Simulation summary

## gas-phase ion-pair formation e⁻ + AsEt3 → AsEt2⁻ + C2H5⁺ + e⁻
CCSD(T)//ωB97X-D3(BJ) results
remark: not checked against measurements
thermochemical threshold energy at 0 K: 9.87 eV

## Pca2_1 ZrO2:(Al,Ge) with 6.25% Al and 3.12% Ge on the cation sublattice and 1.56% charge-compensating V_O on the O sublattice, stress-free, one quasi-random Zr29Al2GeO63 cell, lowest unconstrained path found for polarization reversal in 32 formula units
PBEsol results
remark: not checked against measurements; the polar phase is strongly distorted; may be too low
switching barrier: 69.1 meV per formula unit

## pristine Ru(0001), C atom (bonded to H and 2 N, and to Ru of the surface) of intact adsorbed imidazole, coverage 0.99 per nm²
r²SCAN+rVV10 results
bond length C-H: 1.09 Å
shortest bond length C-N: 1.37 Å
longest bond length C-N: 1.44 Å
bond length C-Ru (to the surface): 2.25 Å
height above the adsorbate-free surface's top heavy atom: 2.0 Å

## alpha-gallia, As at the O position (As_O), with the pure elements as reservoirs
rev-vdW-DF2 with HSE06 band edges results
remark: an unsure finite-size correction; not checked against measurements
formation energy with Fermi level in mid gap: 5.83 eV
most stable charge with Fermi level in mid gap: 5 e

## Hf3P2 (space group Pnma), r2SCAN structure, axes b < c < a
PBEsol + Boltzmann transport with a constant mean free path results
remark: the same calculation in r2SCAN missed its lab check
ordinary weak-field Hall coefficient at 295 K (negative if electron-like) (field along a): -6.33 ×10⁻¹⁰ m³/C
ordinary weak-field Hall coefficient at 295 K (negative if electron-like) (field along b): -18.2 ×10⁻¹⁰ m³/C
ordinary weak-field Hall coefficient at 295 K (negative if electron-like) (field along c): -1.58 ×10⁻¹⁰ m³/C
ordinary weak-field Hall coefficient at 295 K (negative if electron-like) (averaged over directions): -8.72 ×10⁻¹⁰ m³/C

## an O vacancy in amorphous In-Ga-Zn oxide (In:Ga:Zn = 3:2:1), mean over sites, Fermi level at the conduction band minimum, against ½O2
r²SCAN results
remark: a learned potential made the glass; not checked against measurements
formation energy (charge +2): 2.84 eV

## copper (space group Fm-3m), Ru–vacancy pair moving on the Cu sublattice, path: the lowest for long-range travel
RPBE results
remark: a rival form or path lies close; the same calculation in PBEsol missed its lab check
lowest principal value of the saddle's elastic dipole less the ground state's orientation average (positive if it expands the crystal): -4.4 eV
middle principal value of the saddle's elastic dipole less the ground state's orientation average (positive if it expands the crystal): 0.0 eV
highest principal value of the saddle's elastic dipole less the ground state's orientation average (positive if it expands the crystal): 5.0 eV

## reaction HfI* + H* → Hf* + HI* on Si-terminated HfSi(210) (axes b < c < a)
optB88-vdW//rev-vdW-DF2 results
remark: this method puts whole depositions too far uphill
reaction energy (each species adsorbed separately): 2.29 eV